{"formula": "NiAl", "sg": "Pm-3m, #221", "case": "niobium atoms randomly occupying aluminum lattice sites, 2.8 per 100 lattice sites, i.e. 6% of the Al sublattice, ferromagnetic initialization", "xc": "PBEsol", "typical distance from Nb to the nearest Nb [Å]": 4.50, "typical distance from Nb to the nearest Al [Å]": 2.87, "typical distance from Nb to the nearest Ni [Å]": 2.52, "typical distance from Al to the nearest Al [Å]": 2.85, "typical distance from Al to the nearest Ni [Å]": 2.47, "typical distance from Ni to the nearest Ni [Å]": 2.84}